formula & system & method & remark & result \\
\hline
YGa6 on β-Ga2O3(100) & - & r2SCAN with HSE06 band edges & this method failed its lab check & E$_{c}$ − E$_{F}$ at the interface 0.09 eV; E$_{F}$ − E$_{v}$ at the interface 4.10 eV \\
TaC on c-BN(110) & - & r2SCAN with HSE06 band edges & this method failed its lab check & E$_{c}$ − E$_{F}$ at the interface 3.42 eV; E$_{F}$ − E$_{v}$ at the interface 2.37 eV \\
Si in place of In at the interface of TiN(001) on InP(001) & 1.43×10¹⁴ per cm² & r²SCAN & the Fermi level reaches a band edge; an idealized interface; this method failed its lab check on Si and Ge & Schottky barrier height for electrons -0.43 eV; Schottky barrier height for holes 1.46 eV \\
ErAu2 on Ge(001) & - & r2SCAN with HSE06 band edges & this method failed its lab check; 4f levels left out & E$_{c}$ − E$_{F}$ at the interface 0.44 eV; E$_{F}$ − E$_{v}$ at the interface 0.21 eV \\
amorphous Si0.8B0.2O0.76N0.76 on GaN & - & r2SCAN with hybrid band edges & a learned potential made the glass; this method failed a lab check: barrier for electrons & conduction band discontinuity (barrier for electrons) 3.245 eV \\
Co(0001) on Zr-ended SrZrO3(010) (orthorhombic perovskite structure) & - & r2SCAN+rVV10 with HSE06 band edges & - & E$_{c}$ − E$_{F}$ at the interface 2.01 eV \\
Cu2Sb on Ge(111) & - & r2SCAN with HSE06 band edges & this method failed its lab check & E$_{c}$ − E$_{F}$ at the interface 0.36 eV; E$_{F}$ − E$_{v}$ at the interface 0.29 eV \\
ZrO$_{2}$(001) (P4$_{2}$/nmc) with a WC(10$\bar{1}$0) (P$\bar{6}$m2) overlayer & - & r2SCAN+rVV10 with HSE06 band edges & this method failed a lab check: a barrier's change between two metals on one substrate & E$_{c}$ − E$_{F}$ at the interface 1.85 eV; E$_{F}$ − E$_{v}$ at the interface 3.84 eV \\
Sc$_{2}$Pt on Si(110) & - & r2SCAN with HSE06 band edges & this method failed its lab check & E$_{c}$ − E$_{F}$ at the interface 0.21 eV; E$_{F}$ − E$_{v}$ at the interface 0.91 eV \\
ZnSnF$_{6}$(01$\bar{1}$2) (R$\bar{3}$) with a CuAl$_{2}$(110) (I4/mcm) overlayer & - & r2SCAN+rVV10 with HSE06 band edges & this method failed a lab check: a barrier's change between two metals on one substrate & E$_{c}$ − E$_{F}$ at the interface 0.40 eV; E$_{F}$ − E$_{v}$ at the interface 5.93 eV \\
Fm-3m Pt(110) on R-3m KTbS2(10-14) & - & r2SCAN+rVV10 with HSE06 band edges & this method failed a lab check: a barrier's change between two metals on one substrate; 4f levels left out & E$_{c}$ − E$_{F}$ at the interface 1.31 eV; E$_{F}$ − E$_{v}$ at the interface 1.83 eV \\
MoS$_{2}$ monolayer/PtTe interface & - & r2SCAN+rVV10 with HSE06 band edges & this method failed a lab check: a barrier's change between two contacts, against spectra & E$_{c}$ − E$_{F}$ at the interface 0.744 eV; E$_{F}$ − E$_{v}$ at the interface 1.334 eV \\
Ga$_{2}$AsP(100) (P$\bar{4}$m2) [zincblende (110)] with a TmAu(110) (Pm$\bar{3}$m) overlayer & - & r2SCAN+rVV10 with HSE06 band edges & this method failed a lab check: a barrier's change between two metals on one substrate; 4f levels left out & E$_{c}$ − E$_{F}$ at the interface 0.94 eV; E$_{F}$ − E$_{v}$ at the interface 0.82 eV \\
InNbO$_{4}$(110) (P2/c) with an YB$_{12}$(110) (Fm$\bar{3}$m) overlayer & - & r2SCAN+rVV10 with HSE06 band edges & this method failed a lab check: a barrier's change between two metals on one substrate & E$_{c}$ − E$_{F}$ at the interface 1.32 eV; E$_{F}$ − E$_{v}$ at the interface 3.55 eV \\
VGe$_{2}$ on SiGe(110) & - & r2SCAN with HSE06 band edges & - & E$_{c}$ − E$_{F}$ at the interface 0.73 eV; E$_{F}$ − E$_{v}$ at the interface 0.31 eV \\
amorphous Al$_{0.7}$Tm$_{0.3}$O$_{1.5}$–WSe$_{2}$ monolayer interface & - & r2SCAN with hybrid band edges & a learned potential made the glass; this method failed its lab check; 4f levels left out & conduction band discontinuity (barrier for electrons) 1.728 eV; valence band discontinuity (barrier for holes) 3.062 eV \\